compound, space group, case, method, remark, result
Zn4B6O13, #217, "Cl substitutional on O (ClO), under growth conditions most conducive to the defect, on the 2a site at (0, 0, 0)", r2SCAN with HSE06 band edges, further charges may be stable, E_form (E_F at midgap) 0.57 eV
a-Se52Sb28S20, -, -, r2SCAN+rVV10, -, mean coordination number ⟨r⟩ 2.325; energy of formation -0.105 eV per atom
Sr4TeS3, #166, -, r2SCAN+rVV10 and r2SCAN, -, polaron-renormalized hole effective mass 2.4 m_0
BaMoO4(001)/Bi2GeO5(100), -, -, r2SCAN+rVV10 with HSE06 band edges, this method missed its lab check, conduction band offset (BaMoO4 relative to Bi2GeO5) 1.46 eV
Zn2Au2Pt, #65, 197Au Mössbauer effect, DFT-r2SCAN, -, ΔE_Q(Au) -1.22 mm/s; EFG tensor eigenvalue V_zz for Au -10.5 ×10²¹ V/m²; EFG asymmetry (Au) 0.77
IrPd5Se12, #12, -, r2SCAN+rVV10, -, EFG tensor eigenvalue V_zz for Ir 11.9 ×10²¹ V/m²; EFG asymmetry (Ir) 0.01; absolute value of the nuclear quadrupole coupling constant of iridium 235 MHz; highest pure quadrupole resonance frequency of iridium 118 MHz
La6N4Te, #63, -, DFT-r2SCAN, -, formation energy relative to the convex hull 42 meV atom⁻¹; cohesion energy 5.53 eV per atom; DOS at E_F 0.25 per eV per atom; bare electronic specific heat coefficient γ 6.4 mJ/(mol K²); crystallographic density D_x 6.87 g/cm³; ΔH_f (incl. SOC) -1.435 eV per atom
PtAg6Au5, Immm, -, DFT-r2SCAN, -, EFG tensor eigenvalue V_zz for Pt 5.54 ×10²¹ V/m²; EFG asymmetry (Pt) 0.01
PuPaCl5, #11, -, r2SCAN+rVV10 shifted to the HSE06 gap, -, photon energy at which the direct absorption coefficient reaches 10 μm⁻¹ 0.88 eV
In2BaO4, #14, In self-interstitial (In_i), DFT-HSE06, -, transition level (3+/+) above E_v 2.03 eV; transition level (3+/+) below E_c 0.75 eV
K3Os(SO2)(CN)4·H2O, #2, 189Os Mössbauer effect, r2SCAN+rVV10, -, Os quadrupole coupling constant 26.32 mm/s; EFG tensor eigenvalue V_zz for Os 37.0 ×10²¹ V/m²; EFG asymmetry (Os) 0.99
BiSnSbO6, P312, "W on Sb's site, in the growth that favours it most", r2SCAN with HSE06 band edges, further charges may be stable, formation energy at the VBM for charge state +1 -1.24 eV; formation energy at the VBM for charge state -1 4.78 eV